optB88-vdW run on Ni4GeSi3 in Pm, +1.12% shear strain between [001] and [100] finished: calculated VBM–CBM gap = 0.0 eV